According to optPBE-vdW, Mn2Pd3Au6 (space group C2/m) (remark: doubtful: it includes the strain energy of another functional's geometry) has a formation energy from the elements of -0.13 eV per atom.